Computed values

A C atom (in a molecule with no bond to the surface; bonded to 2 H, N and C; one of 2 alike) of intact adsorbed ethylenediamine on OH-terminated α-cristobalite SiO2(101) bearing 4.9 single Si–OH groups per square nanometer (coverage 0.61 per nm²) was studied in HSE06 ΔSCF on r2SCAN+rVV10 geometries (remark: its lab check passed, but had no case like this), where its C 1s binding energy (referenced to the vacuum level of the adsorbate-free surface, calibrated to one measured line) equals 291.93 eV.